formula & system & functional & remark & result \\
\hline
surface decomposition of CH$_2$CH* to CH$_2$C* + H* on the Si termination of CoSi$_2$(111) & - & RPBE//rev-vdW-DF2 & - & activation barrier from the adsorbed reactant 1.10 eV \\
Mo(acac)2* → Mo(CH$_3$C(O)CHC(CH$_2$)O)(acac)* + H* on Mo(321) & acac: acetylacetonate & r2SCAN+rVV10//rev-vdW-DF2 & the same calculation in rev-vdW-DF2 missed its lab check; the top lies below the separated reactants or products & activation barrier from the adsorbed reactant -0.10 eV \\
reaction Ir(MeCp)(chd)* → Ir(chd)* + (MeCp)* on Ir(111) precovered with 1.2 (MeCp) per nm² & 1.61 nm² cell, chd: 1,3-cyclohexadiene & RPBE//rev-vdW-DF2 & the path may rise further; only an estimate, as no saddle converged; the reactant is unbound in this method, so this means little & activation barrier from the adsorbed reactant 2.20 eV \\
surface reaction CHNH$_2$(a) → CNH$_2$(a) + H(a) on the N termination of ε-TaN(10-11) & - & r2SCAN+rVV10//rev-vdW-DF2 & the same calculation in rev-vdW-DF2 missed its lab check & activation barrier from the adsorbed reactant 1.01 eV \\
bond scission of adsorbed CH$_3$CH$_2$CH$_2$CH$_3$ that gives CH$_3$CH$_2$CH$_2$CH$_2$* and H* on ruthenium (10-11) & - & RPBE//rev-vdW-DF2 & the reactant is unbound in this method, so this means little & activation barrier from the adsorbed reactant 0.72 eV \\
bond scission of adsorbed CH$_2$CNH that gives CH$_2$CN* and H* on copper (111) & - & r2SCAN+rVV10//rev-vdW-DF2 & the same calculation in rev-vdW-DF2 missed its lab check & activation barrier from the adsorbed reactant 0.97 eV; energy of the transition state relative to the gas-phase reactant -0.22 eV \\
HI* dissociation to H* and I* on the Al/Sc-terminated Al$_3$Sc(111) surface & - & RPBE//rev-vdW-DF2 & the saddle is mainly another motion than the bond's breaking & activation barrier from the adsorbed reactant 0.09 eV; energy of the transition state relative to the gas-phase reactant -0.01 eV \\
elementary step *HF → *F + *H on Rh(111) & - & rev-vdW-DF2 & this method missed its lab check & activation barrier from the adsorbed reactant 0.57 eV; energy of the transition state relative to the gas-phase reactant 0.38 eV \\
cleavage of chlorine from surface-bound SiH$_2$Cl, with SiH$_2$ and Cl both staying adsorbed, on C54-TiSi$_2$(111) terminated by silicon & - & RPBE//rev-vdW-DF2 & - & activation barrier from the adsorbed reactant 0.09 eV \\
the reaction CHOH* → COH* + H* on Sc/Si-terminated ScSi(010) (axes c < a < b) & - & r2SCAN+rVV10//rev-vdW-DF2 & the same calculation in rev-vdW-DF2 missed its lab check & activation barrier from the adsorbed reactant 1.04 eV \\
reaction Al(EtCp)(CH3)* → Al(CH3)* + (EtCp)* on Al/Ir-terminated IrAl(110) & - & r2SCAN+rVV10//rev-vdW-DF2 & the same calculation in rev-vdW-DF2 missed its lab check & activation barrier from the adsorbed reactant 0.40 eV \\
elementary step *AlH → *Al + *H on Co(0001) & - & r2SCAN+rVV10//rev-vdW-DF2 & the same calculation in rev-vdW-DF2 missed its lab check; the saddle is mainly another motion than the bond's breaking & activation barrier from the adsorbed reactant 0.70 eV \\
C6* (chain) → 2 CCC* on Al-terminated RuAl(100) & chain-C6: a chain of bare carbon atoms & rev-vdW-DF2 & this method missed its lab check & activation barrier from the adsorbed reactant 1.73 eV \\
loss of one H atom from adsorbed C$_2$H$_4$ to the surface, forming CH$_2$CH* and H*, on Al-terminated CuAl$_2$(001) (θ phase) & - & rev-vdW-DF2 & this method missed its lab check & activation barrier from the adsorbed reactant 1.39 eV; energy of the transition state relative to the gas-phase reactant 0.20 eV \\
cleavage of CHNH$_2$* into NH$_2$* and CH* on γ-TiAl(110) terminated by Al & - & RPBE//rev-vdW-DF2 & - & activation barrier from the adsorbed reactant 0.47 eV \\
bond scission of adsorbed CH$_2$OH that gives CHOH* and H* on tungsten (110) & - & RPBE//rev-vdW-DF2 & - & activation barrier from the adsorbed reactant 0.53 eV \\